Compound, Symmetry, Functional, Formation energy [eV/atom]
BiAuO2, P21/m, r²SCAN+rVV10, -0.84